Computed values

With ωB97M(2)//PBE0-D3(BJ), we obtain for the gas-phase reaction Hf(NEtMe)4 + H2S → Hf(NEtMe)3(SH) + HNEtMe (remark: not checked against measurements) a reaction enthalpy at 298 K of -43.4 kJ/mol.